According to r²SCAN+D4, tetragonal Bi<sub>3</sub>O<sub>2</sub>S<sub>3</sub> (I4/mmm) has a density of 7.61 g/cm³ and an energy above competing phases of 32 meV/atom.

According to r²SCAN, monoclinic Ti<sub>9</sub>Ta<sub>3</sub>Sn<sub>6</sub>C<sub>8</sub> (Pm) has a shear modulus of 99 GPa and a Young's modulus of 246 GPa.

At the r²SCAN level, Co2V2O7 (P-1) shows a density of 4.13 g/cm³, an energy above competing phases of 22 meV/atom and a cohesive energy of 5.57 eV/atom.

At the r²SCAN+rVV10 level, monoclinic Cu<sub>9</sub>Mg<sub>2</sub>GaSn<sub>4</sub>Te<sub>16</sub> (P2) shows a shear modulus of 20 GPa and a Young's modulus of 54 GPa.

According to r²SCAN, BaAcSiO3N (Pnma) has a shear modulus of 43 GPa.

According to r²SCAN+rVV10, rhombohedral Li<sub>2</sub>PbTeO<sub>6</sub> (R3) has a volume of 11 Å³ per atom.

At the r²SCAN+U level, monoclinic Mn<sub>2</sub>CrSbO<sub>6</sub> (P2<sub>1</sub>) shows a net magnetic moment of 0.0 μB per atom.

According to r²SCAN+rVV10, trigonal Sn(SeO<sub>4</sub>)<sub>2</sub> (stannic selenate) (P-3) has an electrons' distance to the next band at their edge of 2.25 eV, a holes' least distance to the next band, among the states near their edge of 0.13 eV, a hole mass in the lightest direction of 6.78 mₑ, a hole mass in the heaviest direction of 9.61 mₑ, a distance from the holes' edge to the other spin's of 0.00 eV and a holes' distance to the next band at their edge of 0.56 eV.

According to r²SCAN, orthorhombic ordered Zr<sub>0.25</sub>Ti<sub>0.75</sub>O<sub>2</sub> (Pca2<sub>1</sub>) has a bulk modulus of 209 GPa.

At the r²SCAN level, orthorhombic Sr<sub>2</sub>MgHfO<sub>5</sub> (Ima2) shows a density of 5.79 g/cm³, an energy above competing phases of 64 meV/atom and a cohesive energy of 6.16 eV/atom.

At the r²SCAN level, monoclinic BiAlO<sub>4</sub> (P2/c) shows a volume of 11 Å³ per atom.

According to r²SCAN, the (111) facet of monoclinic CoRuP<sub>2</sub> (P2<sub>1</sub>/m) (non-spin-polarized) has a work function of 4.8 eV.